crystal; symmetry; case; theory; ΔE_sub [eV]
delafossite InCuO2; R-3m; point defect Pd(Cu), 1 in 7; PBEsol; 1.09